formula, space group, case, method, remark, result
4H-SiC, P63mc, "Cd on C's site, 4H polytype, hexagonal (h) C site, neutral, 2 unpaired electrons", DFT-PBEsol, "its small supercell probably lowers the symmetry; from a small supercell, whose images affect the defect strongly", on-site force constant of Cd along the softest direction 15.0 eV/Å²; intermediate principal on-site spring constant k_mid of cadmium 15.4 eV/Å²; largest eigenvalue of the on-site force-constant matrix of Cd 20.1 eV/Å²
OH adsorbed on Si-terminated IrSi(011) (b < a < c) precovered with 15.3 Si nm⁻², -, cell cross-section 1.57 nm^2, RPBE//rev-vdW-DF2, the same calculation in rev-vdW-DF2 missed its lab check on clean surfaces; the layer is metastable, "E_f (vs. H2O(g), H2(g)) -1.14 eV; change in adsorption energy relative to the clean surface (positive = weaker binding) -0.17 eV"